First-principles data

r²SCAN gives CaPd7 (P63/mmc) a density of 10.31 g/cm³, an energy above competing phases of 12 meV/atom, a cohesive energy of 4.12 eV/atom and a states at Fermi level of 1.26 per eV per atom.
r²SCAN gives AlCuPt4 (P21/m) a surface energy of the lowest termination of the easiest face of 1.23 J/m² and a work function of the lowest termination of the easiest face of 5.52 eV.
HSEsol predicts that Ti3Mg2O8 (P4332) has a calculated least direct gap of 5.37 eV, a density of 3.64 g/cm³ and an energy above competing phases of 39 meV/atom.
r2SCAN+rVV10 predicts that the (211) surface of Ag2BaGeS4 (I-42m) has a surface energy of 0.62 J/m2.